Calculated properties

When the surface reaction CNH* → CN* + H* over IrSi(011), Si-terminated, axes b < a < c, with a preadsorbed Si density of 15.3 per nm² (1.57 nm² cell) is calculated with harmonic transition-state theory on r²SCAN+rVV10//rev-vdW-DF2 (remark: the same calculation in rev-vdW-DF2 missed its lab check on clean surfaces' barriers; the surface itself rearranges; an adsorbed state may be short-lived; the barrier may be far too high, as the path may not begin at the reactant's lowest pose; the layer is metastable), the log10(kf/s⁻¹) at 200 °C is 2.7, the log10(kf/s⁻¹) at 300 °C is 4.7 and the log10(kf/s⁻¹) at 400 °C is 6.2. We ran harmonic transition-state theory on r²SCAN+rVV10//rev-vdW-DF2 on the step HCOOH* → CHOH* + O* on hfac-precovered Ru(0001) (1.3 hfac/nm²) (1.59 nm² cell, hfac: hexafluoroacetylacetonate) (remark: the same calculation in rev-vdW-DF2 missed its lab check on clean surfaces' barriers; an adsorbed state may be short-lived) and found that its log10(kf/s⁻¹) at 200 °C is 1.2, its log10(kf/s⁻¹) at 300 °C is 3.1 and its log10(kf/s⁻¹) at 400 °C is 4.4. When the elementary step Ir(CH₂CHCH₂)₃* → Ir(CH₂CHCH₂)₂* + CH₂CHCH₂* on Ir(211) at an H precoverage of 5.5 nm⁻² (1.82 nm² cell) is calculated with harmonic transition-state theory on RPBE//rev-vdW-DF2 (remark: may be too fast, as any rise to the separated fragments isn't counted), the log10(kf/s⁻¹) at 200 °C is 11.3, the log10(kf/s⁻¹) at 300 °C is 11.6 and the log10(kf/s⁻¹) at 400 °C is 11.8. When the reaction AlCl3* → AlCl2* + Cl* on Al/Rh-terminated RhAl(110) precovered with 15.8 Rh per nm² (1.01 nm² cell) is calculated with harmonic transition-state theory on rev-vdW-DF2 (remark: this method missed its lab check on clean surfaces' barriers; an adsorbed state may be short-lived; may be too fast, as any rise to the separated fragments isn't counted), the log10(kf/s⁻¹) at 200 °C is 11.6, the log10(kf/s⁻¹) at 300 °C is 11.8 and the log10(kf/s⁻¹) at 400 °C is 11.9. When the reaction Mo(CH3NCH2)(N(CH3)2)* → Mo(N(CH3)2)* + CH3NCH2* on Mo/Si-terminated tetragonal MoSi2(110) is calculated with harmonic transition-state theory on optB88-vdW//rev-vdW-DF2 (remark: the same calculation in rev-vdW-DF2 missed its lab check on barriers; the saddle has no imaginary mode on a rigid slab; a much lower path may exist), the log10(kf/s⁻¹) at 200 °C is -1.9, the log10(kf/s⁻¹) at 300 °C is 0.8, the log10(kf/s⁻¹) at 400 °C is 2.7 and the log10 of the backward rate constant in site⁻¹ s⁻¹ at 300 °C and unit coverages is 5.0. We ran harmonic transition-state theory on rev-vdW-DF2 on the reaction Ni(iPr-dad)2* → Ni(iPr-dad)* + iPr-dad* on Ni/Si-terminated NiSi(111) precovered with 3.9 CH3 per nm² (1.54 nm² cell, iPr-dad: 1,4-diisopropyl-1,4-diazabutadiene) (remark: this method missed its lab check on clean surfaces' barriers; DFT didn't follow the whole path; may be too fast, as any rise to the separated fragments isn't counted) and found that its log10(kf/s⁻¹) at 200 °C is -6.7, its log10(kf/s⁻¹) at 300 °C is -3.5, its log10(kf/s⁻¹) at 400 °C is -1.2 and its log10 of the unblocked reaction probability per gas-surface encounter at 300 °C (no blocking by the layer) is -15.0. We ran harmonic transition-state theory on rev-vdW-DF2 on SiHCl₃* → SiCl₃* + H* on Cl-precovered, Si-terminated TaSi₂(101̄2) (7.9 Cl/nm²) (1.53 nm² cell) (remark: this method missed its lab check on clean surfaces' barriers; the surface itself rearranges; the layer rearranges into a lower form than its reference; counts from the reactant's rearranged layer; the top may be too high, as its layer is in a higher form than the reactant's; may include a further rebuilding of the surface; may be too fast, as any rise to the separated fragments isn't counted) and found that its log10(kf/s⁻¹) at 200 °C is -3.1, its log10(kf/s⁻¹) at 300 °C is -0.4 and its log10(kf/s⁻¹) at 400 °C is 1.4. When the reaction Co(acac)2* → Co(CH3C(O)CHC(CH2)O)(acac)* + H* on Co/Si-terminated CoSi(100) precovered with 1.9 acac per nm² (1.56 nm² cell, acac: acetylacetonate) is calculated with harmonic transition-state theory on r²SCAN+rVV10//rev-vdW-DF2 (remark: the same calculation in rev-vdW-DF2 missed its lab check on clean surfaces' barriers; the energy of spin polarization is rev-vdW-DF2's; the slab's lower magnetic state isn't used; may be too fast, as any rise to the separated fragments isn't counted; may be off by tenths of an eV, from the treatment of spin; may be bound too weakly, as this method favours another spin), the log10(kf/s⁻¹) at 200 °C is 2.8, the log10(kf/s⁻¹) at 300 °C is 4.3 and the log10(kf/s⁻¹) at 400 °C is 5.4. When H atom transfer from adsorbed CH₂OH to the Al-terminated NiAl(100) surface, leaving HCHO* is calculated with harmonic transition-state theory on r²SCAN+rVV10//rev-vdW-DF2 (remark: the same calculation in rev-vdW-DF2 missed its lab check on barriers), the log10(kf/s⁻¹) at 200 °C is 8.3, the log10(kf/s⁻¹) at 300 °C is 9.1, the log10(kf/s⁻¹) at 400 °C is 9.6 and the log10 of the backward rate constant in site⁻¹ s⁻¹ at 300 °C and unit coverages is 0.2. When the ring opening of adsorbed cyclo[CH(CH₃)CH₂N(CH₃)₂SiHO] to SiHOCH(CH₂N(CH₃)₂)(CH₃)* on Ni(111) is calculated with harmonic transition-state theory on r²SCAN+rVV10//rev-vdW-DF2 (remark: the same calculation in rev-vdW-DF2 missed its lab check on barriers; only an estimate, as no saddle converged), the log10(kf/s⁻¹) at 200 °C is 8.9, the log10(kf/s⁻¹) at 300 °C is 9.6, the log10(kf/s⁻¹) at 400 °C is 10.1 and the log10(k_−1/s⁻¹), reverse step, T = 300 °C is 11.3. When the decomposition CHCHCC* → C₂H₂* + C2* on Si/Ti-terminated C54-structured TiSi₂(131) (axes a < b < c) is calculated with harmonic transition-state theory on r²SCAN+rVV10//rev-vdW-DF2 (remark: the same calculation in rev-vdW-DF2 missed its lab check on barriers), the log10(kf/s⁻¹) at 200 °C is -4.8, the log10(kf/s⁻¹) at 300 °C is -1.6, the log10(kf/s⁻¹) at 400 °C is 0.7 and the log10 of the backward rate constant in site⁻¹ s⁻¹ at 300 °C and unit coverages is -2.8. When Al(CH₃)₃Cl* → Al(CH₃)₃* + Cl* on C-precovered, Al-terminated Al₃Ta(110) (8.6 C/nm²) (1.4 nm² cell) is calculated with harmonic transition-state theory on RPBE//rev-vdW-DF2 (remark: the surface itself rearranges; the layer rearranges into a lower form than its reference; the layer has a lower arrangement that the search missed; counts from the reactant's rearranged layer; may include a further rebuilding of the surface), the log10(kf/s⁻¹) at 200 °C is 10.7, the log10(kf/s⁻¹) at 300 °C is 11.3 and the log10(kf/s⁻¹) at 400 °C is 11.7. We ran harmonic transition-state theory on r²SCAN+rVV10//rev-vdW-DF2 on the reaction Hf(CH2)(CH3)Cp2* → Hf(CH3)Cp2* + CH2* on Si-terminated HfSi(210) (axes b < c < a) (remark: the same calculation in rev-vdW-DF2 missed its lab check on barriers) and found that its log10(kf/s⁻¹) at 200 °C is 3.0, its log10(kf/s⁻¹) at 300 °C is 4.8, its log10(kf/s⁻¹) at 400 °C is 6.0 and its log10 of the backward rate constant in site⁻¹ s⁻¹ at 300 °C and unit coverages is 2.9. We ran harmonic transition-state theory on r²SCAN+rVV10//rev-vdW-DF2 on the reaction Sc(Me-amd)3* → Sc(Me-amd)2* + Me-amd* on Al/Sc-terminated Al3Sc(111) precovered with 10.3 Sc per nm² (2.03 nm² cell, Me-amd: N,N'-dimethylacetamidinate) (remark: the same calculation in rev-vdW-DF2 missed its lab check on clean surfaces' barriers; the surface itself rearranges; may include the slab's own magnetism; the program warned about an electronic state; may be too fast, as any rise to the separated fragments isn't counted) and found that its log10(kf/s⁻¹) at 200 °C is 10.4, its log10(kf/s⁻¹) at 300 °C is 10.8, its log10(kf/s⁻¹) at 400 °C is 11.1 and its common logarithm of the reaction probability per molecule striking the surface from the gas at 300 °C is 0.0. When the reaction RuCl2(CO)* → RuCl(CO)* + Cl* on Al/Ru-terminated RuAl(110) is calculated with harmonic transition-state theory on r²SCAN+rVV10//rev-vdW-DF2 (remark: the same calculation in rev-vdW-DF2 missed its lab check on barriers; the slab's lower magnetic state isn't used), the log10(kf/s⁻¹) at 200 °C is 11.4, the log10(kf/s⁻¹) at 300 °C is 11.5, the log10(kf/s⁻¹) at 400 °C is 11.7 and the log10 of the backward rate constant in site⁻¹ s⁻¹ at 300 °C and unit coverages is 10.0. When the elementary reaction ZrBr₄(ads) + AlH₂(ads) → AlH₂Br(ads) + ZrBr₃(ads) on the Al-terminated (110) surface of ZrAl₃ (D0_23) is calculated with harmonic transition-state theory on RPBE//rev-vdW-DF2, the log10 of the forward rate constant in s⁻¹ at 200 °C, per site at unit coverages is 7.8, the log10 of the forward rate constant in s⁻¹ at 300 °C, per site at unit coverages is 8.6, the log10 of the forward rate constant in s⁻¹ at 400 °C, per site at unit coverages is 9.1 and the log10 of the backward rate constant in site⁻¹ s⁻¹ at 300 °C and unit coverages is 9.0.